First-principles data

Compound	Symmetry	Method	Reflectance at a wavelength of 450 nm [%]	Reflectance at a wavelength of 550 nm [%]	Reflectance at a wavelength of 633 nm [%]	Reflectance at a wavelength of 650 nm [%]
cubic CuLaNiY	No. 216	r²SCAN	39	49	46	45
tetragonal Al₇Ca₂Zn	No. 115	r²SCAN	68	61	60	59
hexagonal Pt₅Sc₄	No. 193	r²SCAN	52	54	58	60
La2ZnAl	Fm-3m	r²SCAN	64	60	58	58
tetragonal Mn₂VZn	No. 123	r²SCAN	52	50	50	50
cubic SnTeZr₆	No. 200	r²SCAN	48	58	59	59
tetragonal Ba₂BiNNi	No. 123	r2SCAN+rVV10	38	39	44	44
monoclinic Mg₅Pt₃	No. 12	r²SCAN	54	56	66	68
orthorhombic In₄MgPd₂Sr	No. 38	r²SCAN	57	61	62	63
La6Ru2Zn	C2/m	r²SCAN	58	57	59	59
orthorhombic Ba₂Ga₃Sn	No. 69	r²SCAN	42	39	49	50
hexagonal BaPd₄Si₂Sr	No. 187	r²SCAN	42	45	64	67
Mg5Pt2AgIn2	P4/mbm	r²SCAN	74	79	82	82
trigonal As₂BaCePt₂	No. 164	r²SCAN	34	40	42	42
hexagonal NiPd₂Zn₃Zr₃	No. 189	r²SCAN	54	58	59	59
BaLaRu2Ge2	P4mm	r²SCAN	38	42	44	44
tetragonal MgTe₅Y₄	No. 87	r2SCAN+rVV10	17	13	35	40
tetragonal Ga₃GeLa₂Rh₄	No. 115	r²SCAN	50	55	54	54
tetragonal Ge₂Ni₄Sr	No. 140	r²SCAN	38	39	51	54
rhombohedral CaN₂Nb	No. 166	r²SCAN	35	28	20	19
monoclinic Cu₃P₂Y	No. 12	r²SCAN	43	45	48	48
trigonal EuMn₂Sb₂	No. 164	r2SCAN+rVV10	40	37	37	37
CaPdPb	P-62m	r²SCAN	49	61	54	52
orthorhombic RhZn₃	No. 59	r²SCAN	51	55	57	57
rhombohedral AuPt₃Sn₆	No. 166	r²SCAN	64	60	58	58
monoclinic Au₁₁LaPd	No. 12	r²SCAN	52	58	61	62
tetragonal BaRhSn₃	No. 107	r²SCAN	49	47	49	50
ScZr2Pd9	P4/mmm	r²SCAN	68	64	60	59
tetragonal AlIr₂TaY	No. 119	r²SCAN	44	44	46	47
orthorhombic Co₂CuNi₅	No. 71	r²SCAN	64	68	69	70
rhombohedral Ag₂Pd₂Pt	No. 166	r²SCAN	62	66	71	72
monoclinic Ag₈AuPt₂	No. 12	r²SCAN	55	62	68	68